First-principles data

According to PBEsol, V2SbTe in No. 187 (fixed Cr2SbTe cell) has a mean distance to the closest neighbouring atom of 2.716 Å and an average distance from the V site to its 8 nearest neighbors of 2.761 Å.
At the PBEsol level, In3ScO6 in No. 146 (+3% biaxial (0001) strain at constant perpendicular cell length) shows a mean distance to the closest neighbouring atom of 2.155 Å, a shortest bond length from In to its first coordination sphere of 2.178 Å and a longest In–X distance (X = first-shell neighbor) of 2.311 Å.
According to rev-vdW-DF2, an ultrathin sheet of GeInSbSe4 (fixed GeBiSbSe4 cell) has a mean distance to the closest neighbouring atom of 2.751 Å, a separation of the outermost nuclei along the surface normal of 10.08 Å and an average distance from the In site to its 6 nearest neighbors of 2.822 Å.
According to r2SCAN, AlGa5N6 in No. 146 (-2.4% biaxial (0001) strain at constant perpendicular cell length) has a mean distance to the closest neighbouring atom of 1.891 Å, a shortest bond length from Al to its first coordination sphere of 1.857 Å and a longest Al–X distance (X = first-shell neighbor) of 1.878 Å.
At the r2SCAN level, Rb2PbClF6 in Fm-3m (on the lattice of Cs2PbClF6) shows a mean distance to the closest neighbouring atom of 2.420 Å and an average distance from the Rb site to its 12 nearest neighbors of 3.438 Å.
According to r2SCAN, ordered Hf0.8Zr0.2N in No. 71 (+1.5% biaxial (001) strain at constant perpendicular cell length) has a mean distance to the closest neighbouring atom of 2.262 Å, a shortest bond length from Hf to its first coordination sphere of 2.236 Å and a longest Hf–X distance (X = first-shell neighbor) of 2.299 Å.
According to PBE, In2GaAlAs4 in Cm (+1.5% shear strain between [100] and [010]) has a mean distance to the closest neighbouring atom of 2.532 Å, a shortest bond length from In to its first coordination sphere of 2.646 Å and a longest In–X distance (X = first-shell neighbor) of 2.679 Å.
According to PBEsol, AlLiO2 in No. 92 (+1.6% biaxial (001) strain at constant perpendicular cell length) has a mean distance to the closest neighbouring atom of 1.821 Å, a shortest bond length from Li to its first coordination sphere of 1.970 Å and a longest Li–X distance (X = first-shell neighbor) of 2.078 Å.
At the PBEsol level, In2W2PC in No. 38 (fixed W2In2BC cell) shows a mean distance to the closest neighbouring atom of 2.346 Å and an average distance from the P site to its 2 nearest neighbors of 2.335 Å.
At the PBE+D3(BJ) level, ordered Zr0.5Ti0.5S2 in No. 164 ([0001], [1-100] shear strain component = +1.8%) shows a mean distance to the closest neighbouring atom of 2.487 Å, a shortest bond length from Ti to its first coordination sphere of 2.442 Å and a longest Ti–X distance (X = first-shell neighbor) of 2.445 Å.
According to PBEsol, CuAlCl4 in P-42c (+1.5% shear strain between [001] and [110]) has a mean distance to the closest neighbouring atom of 2.181 Å, a shortest bond length from Cl to its first coordination sphere of 2.157 Å and a longest Cl–X distance (X = first-shell neighbor) of 2.297 Å.
According to PBE+D3(BJ), WSe3 in P4/mbm (+1.5% biaxial strain in the (001) plane, other dimensions held) has a mean distance to the closest neighbouring atom of 2.310 Å, a shortest bond length from Se to its first coordination sphere of 2.267 Å and a longest Se–X distance (X = first-shell neighbor) of 2.437 Å.
At the PBEsol level, RbCsGeI6 in No. 216 (fixed CsRbSnI6 cell) shows a mean distance to the closest neighbouring atom of 3.054 Å and an average distance from the Ge site to its 6 nearest neighbors of 2.763 Å.
At the PBE level, Cu3MnNi4 in No. 139 (+1.5% biaxial (001) strain at constant perpendicular cell length) shows a mean distance to the closest neighbouring atom of 2.542 Å, a shortest bond length from Mn to its first coordination sphere of 2.542 Å and a longest Mn–X distance (X = first-shell neighbor) of 2.602 Å.
At the PBE+D3(BJ) level, ice VIII (H2O) in No. 141 ([110], [001] shear strain component = +1.8%) shows a mean distance to the closest neighbouring atom of 0.991 Å, a shortest bond length from H to its first coordination sphere of 0.990 Å and a longest H–X distance (X = first-shell neighbor) of 0.992 Å.
According to PBE, L12 Co3Nb in No. 221 (-3% biaxial (001) strain at constant perpendicular cell length) has a mean distance to the closest neighbouring atom of 2.490 Å, a shortest bond length from Co to its first coordination sphere of 2.490 Å and a longest Co–X distance (X = first-shell neighbor) of 2.528 Å.
According to PBE, Al2YLaO6 in No. 155 (uniaxially strained by +1% along [0001], zero transverse strain) has a mean distance to the closest neighbouring atom of 2.010 Å, a shortest bond length from Al to its first coordination sphere of 1.916 Å and a longest Al–X distance (X = first-shell neighbor) of 1.942 Å.
According to PBE, Mo4O5 in No. 87 (fixed Ti4O5 cell) has a mean distance to the closest neighbouring atom of 2.096 Å and an average distance from the Mo site to its 6 nearest neighbors of 2.165 Å.
At the PBE level, TiHfPb2O6 in No. 99 (+1.6% biaxial (001) strain at constant perpendicular cell length) shows a mean distance to the closest neighbouring atom of 2.089 Å, a shortest bond length from O to its first coordination sphere of 1.783 Å and a longest O–X distance (X = first-shell neighbor) of 2.087 Å.
According to PBEsol, LiNaB2F8 in No. 38 (+1% biaxial (010) strain at constant perpendicular cell length) has a mean distance to the closest neighbouring atom of 1.536 Å, a shortest bond length from B to its first coordination sphere of 1.401 Å and a longest B–X distance (X = first-shell neighbor) of 1.418 Å.
At the PBEsol level, FeNiSbI in P3m1 (on the lattice of FeNiSbBr) shows a mean distance to the closest neighbouring atom of 2.570 Å and an average distance from the I site to its 6 nearest neighbors of 2.633 Å.
At the PBEsol level, merenskyite (PdTe2) (+3.6% biaxial (0001) strain at constant perpendicular cell length) shows a mean distance to the closest neighbouring atom of 2.741 Å, a shortest bond length from Pd to its first coordination sphere of 2.741 Å and a longest Pd–X distance (X = first-shell neighbor) of 2.741 Å.
According to rev-vdW-DF2, NiBNP in No. 187 (+2.4% biaxial (0001) strain at constant perpendicular cell length) has a mean distance to the closest neighbouring atom of 1.861 Å, a shortest bond length from P to its first coordination sphere of 1.861 Å and a longest P–X distance (X = first-shell neighbor) of 1.861 Å.
According to PBEsol, Al4CuMgO8 in No. 216 (uniaxially strained by +2% along [001], zero transverse strain) has a mean distance to the closest neighbouring atom of 1.928 Å, a shortest bond length from Al to its first coordination sphere of 1.917 Å and a longest Al–X distance (X = first-shell neighbor) of 1.946 Å.